Simulation summary

## YMn6As4 (P-6m2, hexagonal)
r2SCAN meta-GGA results
band centre from the Fermi level (filled shells, As 4p): -4.14 eV